Calculated properties

SOGGA run on MgLi₂SnS₄ (P4̄2m, tetragonal) finished: computed Eg^dir = 1.801 eV
LDA+U run on Dy₂CuGa (P4/mmm, tetragonal), under uniaxial strain of -1.5% in the [001] direction (remark: not the ground state) finished: computed Eg = 0.00 eV
SevenNet-0 (machine-learned potential) run on VAl₂Mo₂C₅ (R3m, rhombohedral) finished: average volume per atom = 10.1 A^3/atom
rVV10 run on C₄Se₆ (P2₁/c, monoclinic) finished: average volume per atom = 22.3 A^3/atom
PBEsol run on MnFe₂Co₄Pt₂ (P3m1, trigonal), +2% (0001) biaxial strain, out-of-plane dimension fixed finished: net magnetic moment μ = 1.74 μ_B/atom
HSE06 run on CsKMoOF5 (Imm2), +1% biaxial strain in the (010) plane finished: longest Cs–X distance (X = first-shell neighbor) = 3.391 Å, (010) out-of-plane strain = -0.621 %
HSE06+D3 run on C2H6Hg (P21/c), +1.12% shear strain between [001] and [010] finished: computed Eg = 5.24 eV
HSE06 run on MgLa₂Cu₃Al₄ (P4̄m2, tetragonal), -2.4% (100) biaxial strain finished: computed Eg = 0.00 eV
HSE06 run on Zr₂Co₂Cu (C2/c, monoclinic) finished: formation energy per atom = 0.04 eV atom⁻¹
LDA run on Cd₄MgHgSe₄Te₂ (Pmm2, orthorhombic) finished: average volume per atom = 29.1 A^3/atom
HSE06 run on Mg₂Cu₄SiGeS₆Se₂ (Cm, monoclinic), under 10 GPa pressure finished: computed Eg^dir = 2.485 eV, hole effective mass mh* harmonically averaged over directions = 0.565 m0
r2SCAN run on Lu₂WMo (P4mm, tetragonal), -3% (100) biaxial strain, out-of-plane dimension fixed finished: near-Fermi-level density of states (DOS, window half-width ≈ 0.2 eV) = 0.716 states/eV per atom, mean Fermi speed = 3.754 10⁵ m/s, average in-plane normal stress (+ tensile, − compressive) = -7.728 GPa